Within optB86b-vdW on r²SCAN geometries, a molybdenum substitutional on titanium (Mo_Ti) in titanium disilicide (TiSi₂) (Cmcm) (element-rich limits at μi = μi(pure element) or where a vacancy formation energy reaches zero, other compounds neglected) (remark: not checked against measurements) is found to have a Mo impurity formation energy in the Ti-rich limit, referenced to bulk Mo of 1.31 eV and a Mo impurity formation energy in the Si-rich limit, referenced to bulk Mo of -0.38 eV. A nitrogen–yttrium defect pair (N_O–Y_Al) in alpha-aluminum oxide (R-3c) (charge 0, spin 1/2, about C1 symmetry, nucleus: O with 3 Al at 1.81 to 1.96 Å and 1 Y at 2.06 Å, 4.22 Å from the atom with the most spin) was studied in HSE06, where its ¹⁷O HFC principal value Aii (lowest in magnitude) equals -1.58 MHz, its ¹⁷O HFC principal value Aii (second largest in magnitude) equals -1.66 MHz, its principal component of A(¹⁷O) with the largest absolute value equals -9.02 MHz and its core-polarisation term of the isotropic ¹⁷O HFCC equals 1.97 MHz. the reaction CHCCCHO* → CHCCCO* + H* on Ir(100) was studied in harmonic transition-state theory on optB88-vdW//rev-vdW-DF2 (remark: the same calculation in rev-vdW-DF2 missed its lab check on barriers), where its log10 of the rate constant of the forward reaction in s⁻¹ at 200 °C equals 8.1, its log10 of the rate constant of the forward reaction in s⁻¹ at 300 °C equals 9.1, its log10 of the rate constant of the forward reaction in s⁻¹ at 400 °C equals 9.8 and its log10 of the reverse reaction rate per site in s⁻¹ at unit coverages and 300 °C equals 5.9. gaseous AsCl2(OiPr) (name: dichloro(isopropoxy)arsine) was studied in ωB97M-V without VV10//ωB97X-D3(BJ), where its permanent electric dipole moment equals 1.50 D. Within RPBE + harmonic transition-state theory on rescaled r²SCAN geometries and vibrations, C migration by the interstitial mechanism in MoP (P-6m2) (in the slowest direction, along [001]) (remark: not checked against measurements; most of the impurity would be trapped at vacancies, so a measured diffusivity would be lower) is found to have a log10 diffusivity (m²/s, T = 100 °C) of -29.4, a log10 diffusivity (m²/s, T = 400 °C) of -18.8, a log10 diffusivity (m²/s, T = 800 °C) of -14.0, an apparent activation energy of the diffusion coefficient at 400 °C of 1.74 eV and a log₁₀[D₀/(m² s⁻¹)] at 400 °C of -5.8. An O atom (bonded to 2 Ga and 1 Zn; 3.12 Å from the defect) at an O vacancy (charge +2; the missing O was bonded to 2 Ga and 1 Zn; nearest metals Ga at 2.7 Å, Ga at 3.2 Å, Ga at 3.3 Å, Zn at 3.4 Å and Ga at 3.5 Å) in amorphous ternary oxide containing gallium and zinc in a mole ratio of 1 to 1 was studied in r2SCAN (remark: such values missed their lab check; a learned potential made the glass; includes a lasting rearrangement of the glass), where its electric quadrupole coupling constant C_Q of the O-17 nucleus equals 4.42 MHz and its asymmetry parameter η of the electric field gradient tensor equals 0.31. the fourth transition state for breaking the Si-N bond of Si(NH₂)₂(OH)-NHSiH₃ by HF in water, with Si(NH₂)₂(OH)-NHSiH₃ as a cluster model of silicon nitride (6 further explicit waters, etchant at 1 mol/L, associative path; at this point: Si-F forms) was studied in ωB97M-V/SMD//B3LYP-D4, where its Wiberg bond order between the central Si and the leaving N equals 0.72, its IAO partial charge of the central Si equals 1.80 e, its intrinsic atomic orbital (IAO) charge of the departing nitrogen equals -1.21 e and its Si-F Wiberg bond order (forming bond) equals 0.12. Within rev-vdW-DF2//r²SCAN+rVV10, the reaction In-O-H* + ZnEt2 → In-O-ZnEt* + C2H6 (next cycle's ligand exchange; following O-H* + InMe3 → O-InMe2* + CH4 and then O-InMe2* + H2O → O-InMe(OH)* + CH4 and then O-InMe(OH)* + H2O → O-In(OH)2* + CH4; the grafted In is bonded to one O and one OH of the surface) on hydroxylated α-cristobalite SiO₂(101) (single silanols, 4.9 OH/nm²) (1.63 nm² supercell) (remark: not checked against measurements; other bonds change too; the starting surface has a lower form) is found to have a reaction energy from separated reactants to separated products of -1.28 eV, a reaction energy from isolated reactants to adsorbed products (before desorption) of -1.46 eV and a desorption energy of the gas-phase product of 0.18 eV. Within r2SCAN, ordered Au-for-Cu substitution (1 per 16 Cu sites) in copper (Cu) (Fm-3m) (neutral Cu₁₅Au cell of space group Im-3m, uniaxial tension along [110], other stress components relaxed) is found to have a true tensile stress σ at ε = 1% of 1.31 GPa, a true tensile stress σ at ε = 2.5% of 2.89 GPa, a true tensile stress σ at ε = 5% of 4.47 GPa, a true tensile stress σ at ε = 6.2% of 4.79 GPa, a true tensile stress σ at ε = 7.5% of 4.82 GPa and a true tensile stress σ at ε = 8.8% of 4.71 GPa. Within TASK on r²SCAN geometries, AlN (P63mc) at a doping level of 1.3×10²¹ cm⁻³ (2.78% substitution of N by S) (neutral dopant superlattice, lattice fixed at the undoped r2SCAN value, Cs site, without SOC) (remark: not checked against measurements; other states lie between the host-like edges) is found to have a theoretical doping-induced band gap change between the host-like band edges of 0.049 eV. N on O's site next to Y on Hf's site in HfSiO4 (I41/amd) (charge 0, spin 1, about Cs symmetry, nucleus: O with 1 Si at 1.58 Å, 1 Hf at 2.13 Å and 1 Y at 2.38 Å, 2.61 Å from the atom with the most spin) was studied in HSE06, where its ¹⁷O HFC principal value Aii (lowest in magnitude) equals 1.15 MHz, its ¹⁷O HFC principal value Aii (second largest in magnitude) equals -1.52 MHz, its principal component of A(¹⁷O) with the largest absolute value equals -8.32 MHz and its core-polarisation term of the isotropic ¹⁷O HFCC equals 3.04 MHz. Within r²SCAN with semicore states, an O atom (bonded to 1 Ga and 3 Zn at 1.87 to 2.06 Å) in amorphous 1:3:6 indium-gallium-zinc oxide (defect-free, melt-quenched sample 5) (remark: such values missed their lab check; a learned potential made the glass; the sign means little, as η is near 1) is found to have an electric quadrupole coupling constant C_Q of the O-17 nucleus of 1.84 MHz.